1. ruthenium deposition on the (10-15) face of ruthenium by thermal ALD with successive exposures to Ru(2,4-dimethylpentadienyl)(EtCp) and NH3, doses: 10 Pa for 2 s then 100 Pa for 10 s, with 5 s purges, dmpd: 2,4-dimethylpentadienyl: a mean-field microkinetic model on RPBE//rev-vdW-DF2 (worse than guessing on published processes) (remark: this model missed its lab check; every site acts as a step edge in the model; the precursor already loosens a ligand as it lands; the model has no sink for the precursor's carbon, so any that stays limits growth; no growth of Ru; that may be false, as this functional puts deposition too far uphill) net growth per cycle (GPC) of Ru at 400 °C 0.052 atoms/nm²